First-principles data

EAM (force field) predicts that Ti4Fe (I4/m) (pressure: 3 GPa) has a lowest zone-center optical phonon frequency (negative if imaginary) of 146.0 cm-1.

HISS predicts that La2AsTe (P4/mmm) (at the lattice parameters of La2AsSe) has a lowest zone-center optical phonon frequency (negative if imaginary) of 66.03 cm-1.

r2SCAN gives ordered Al1.5Ga0.5O3 (Pc) a lowest zone-center optical phonon frequency (negative if imaginary) of 171.6 cm-1, a mean high-frequency relative permittivity of 3.433 and a n_avg (long-wavelength limit, mean over directions) of 1.853.

r2SCAN+D3(BJ) predicts that FrScSe2 (P63/mmc) has a lowest zone-center optical phonon frequency (negative if imaginary) of 36.62 cm-1, a mean high-frequency relative permittivity of 6.135, a n_avg (long-wavelength limit, mean over directions) of 2.477 and a birefringence (n_e − n_o) of -0.202.

r2SCAN predicts that Ca2AlTaO6 (Fm-3m) has a lowest zone-center optical phonon frequency (negative if imaginary) of -196.6 cm-1, a mean high-frequency relative permittivity of 4.024, a n_avg (long-wavelength limit, mean over directions) of 2.006 and a birefringence (n_e − n_o) of 0.000.

HSE06 predicts that LiCu3TiS4 (P-43m) has a lowest zone-center optical phonon frequency (negative if imaginary) of 79.93 cm-1.

r2SCAN gives SrSc2O4 (Ama2) (ε_biax = -0.5% in the (010) plane) a lowest zone-center optical phonon frequency (negative if imaginary) of -57.33 cm-1, a mean high-frequency relative permittivity of 3.272 and a n_avg (long-wavelength limit, mean over directions) of 1.809.

PET-OMat-S (machine-learned potential) predicts that K2Ta2SeS3 (P3m1) has a lowest zone-center optical phonon frequency (negative if imaginary) of 37.77 cm-1.

SevenNet-0 (machine-learned potential) predicts that MgRuCuSi (F-43m) has a lowest zone-center optical phonon frequency (negative if imaginary) of 116.1 cm-1.

PBEsol predicts that RuPt2RhAl2 (P-4m2) has a lowest zone-center optical phonon frequency (negative if imaginary) of 84.80 cm-1.

r2SCAN+D3(BJ)-ATM predicts that Na2AlGaSe4 (I-42m) has a lowest zone-center optical phonon frequency (negative if imaginary) of 74.00 cm-1, a mean high-frequency relative permittivity of 5.471, a n_avg (long-wavelength limit, mean over directions) of 2.339 and a birefringence (n_e − n_o) of 0.265.

r2SCAN gives Zr4Ga3Si5 (Cm) a lowest zone-center optical phonon frequency (negative if imaginary) of 112.4 cm-1.

HISS predicts that InMg (P4/mmm) has a lowest zone-center optical phonon frequency (negative if imaginary) of 143.8 cm-1.

r2SCAN+D3(BJ)-ATM gives Ca2LaBiO6 (C2/m) (on the lattice of Ca2LaNbO6) a lowest zone-center optical phonon frequency (negative if imaginary) of -89.50 cm-1, a mean high-frequency relative permittivity of 4.141 and a n_avg (long-wavelength limit, mean over directions) of 2.035.

PBEsol predicts that TaNbRu4Pt2 (I4/mmm) has a lowest zone-center optical phonon frequency (negative if imaginary) of 86.80 cm-1.

PBEsol gives MoIrGe (Imma) a lowest zone-center optical phonon frequency (negative if imaginary) of 65.05 cm-1.

PET-OMat-S (machine-learned potential) predicts that V2TaSn (Cmcm) (ε_biax = -0.75% in the (001) plane) has a lowest zone-center optical phonon frequency (negative if imaginary) of 86.79 cm-1.

MACE-MPA-0 (machine-learned potential) predicts that ordered Pt4Sn0.5Ge0.5 (C2/m) has a lowest zone-center optical phonon frequency (negative if imaginary) of 49.35 cm-1.

SevenNet-l3i5 (machine-learned potential) gives Ru4Zn2AlGe (P4/mmm) a lowest zone-center optical phonon frequency (negative if imaginary) of 55.43 cm-1.

PBEsol gives La2NiGe3 (Pmm2) a lowest zone-center optical phonon frequency (negative if imaginary) of 39.01 cm-1, an electron-phonon coupling constant λ of 0.355 and an electronic MFP λ_e (T = 300 K) of 4.971 nm.

B3LYP gives CaY2F8 (C2/m) a lowest zone-center optical phonon frequency (negative if imaginary) of 75.37 cm-1.

PBEsol predicts that RaPdCl6 (R-3m) has a lowest zone-center optical phonon frequency (negative if imaginary) of -43.78 cm-1.

r2SCAN gives Mo2AlC (R-3m) (at the lattice parameters of Ti2AlC) a lowest zone-center optical phonon frequency (negative if imaginary) of 134.2 cm-1.

PBEsol predicts that Y5ScN6 (C2/m) has a lowest zone-center optical phonon frequency (negative if imaginary) of 103.7 cm-1.

PBEsol predicts that TiNbRu3Ga (Amm2) (+1.5% strain applied along the [001] axis) has a lowest zone-center optical phonon frequency (negative if imaginary) of 121.9 cm-1.

rVV10 gives GeS (R-3m) a lowest zone-center optical phonon frequency (negative if imaginary) of 67.91 cm-1.

SevenNet-l3i5 (machine-learned potential) gives Nb6RuAu (Pm-3) a lowest zone-center optical phonon frequency (negative if imaginary) of 74.76 cm-1.

PET-OMAD-S (machine-learned potential) gives Sn5CdS6 (C2/m) a lowest zone-center optical phonon frequency (negative if imaginary) of 49.80 cm-1.

PBEsol gives CsAuMgTe2 (Cmme) (ε_biax = +1.5% in the (010) plane) a lowest zone-center optical phonon frequency (negative if imaginary) of -26.14 cm-1.

r2SCAN gives Ba3SrSn2S8 (C2) a lowest zone-center optical phonon frequency (negative if imaginary) of 50.17 cm-1, a mean high-frequency relative permittivity of 4.638 and a n_avg (long-wavelength limit, mean over directions) of 2.154.

r2SCAN gives ordered Cd0.5Mg0.5S (R3m) a lowest zone-center optical phonon frequency (negative if imaginary) of 36.29 cm-1.

PBEsol gives Y3Zr2N4 (P-3m1) a lowest zone-center optical phonon frequency (negative if imaginary) of 61.09 cm-1.